First-principles data

Compound, Space group, Case, Theory, Remark, Energy of substitution [eV]
Cu2ZnGeTe4, I-4, "Zr incorporated on the Cu sublattice (ZrCu) (site 2 of 2), 1 of 8 replaced", r²SCAN+SOC, doubtful: it includes the strain energy of another functional's geometry, -0.04
Ca2OsInO6, P21/c, "Ga incorporated on the In sublattice (GaIn), 1 of 4 replaced", HSE, not the ground state, -0.50
Na2TlPO4, I-42m, "N incorporated on the O sublattice (NO), 1 of 16 replaced", SevenNet-l3i5 (machine-learned potential), -, 4.77
In4Te2SeS, R3m, "I incorporated on the Te sublattice (ITe) (site 2 of 2), 1 of 8 replaced", PET-MAD-S 1.6+D3(BJ) (machine-learned potential), -, 0.06